Calculated properties

A pair made of an Y-on-Hf substitution and H at an interstitial site in orthorhombic HfO₂ (hafnium oxide) (Pca2₁) (charge 0, C1 symmetry, local vibrational mode: the highest of 2, mainly a stretch of O-H) was studied in DFT-r2SCAN, where its vibrational frequency in the harmonic approximation equals 3588 cm-1, its harmonic LVM frequency ω after D-for-H substitution at the defect equals 2609 cm-1 and its harmonic wavenumber after ¹⁶O → ¹⁸O isotopic substitution of one oxygen atom 0.97 Å from the defect's hydrogen equals 3577 cm-1.